DFT results

At the r²SCAN50 level, CsRbH2Br2Cl2 (space group C2, No. 5) shows a ΔE_mix vs. I422 CsRbH2Cl4 and I422 CsRbH2Br4 of -18.68 meV atom⁻¹.